When Pb substituting for Cd in Cd2SnO4 (Pbam) (1 in 8) is calculated with HSEsol, the calculated largest E_g near the Fermi energy is 1.758 eV and the calculated E_gap (HOMO-LUMO) is 1.758 eV.
When the point defect V_Au× in orthorhombic LaAuOS (Cmme) (supercell of 32 atoms) is calculated with DFT-HSE06, the calculated largest E_g near the Fermi energy is 1.798 eV and the calculated E_gap (HOMO-LUMO) is 0.000 eV.
When the point defect Sn_In (site 2 of 2) in orthorhombic In3AlN4 (Pmm2) (1/12 substitution) is calculated with DFT-HSE06, the calculated largest E_g near the Fermi energy is 1.079 eV and the calculated E_gap (HOMO-LUMO) is 0.000 eV.
We ran WC on the point defect Ar_i× in trigonal RbMgBiCl6 (P312) (supercell of 27 atoms) and found that its calculated largest E_g near the Fermi energy is 3.697 eV and its calculated E_gap (HOMO-LUMO) is 3.697 eV.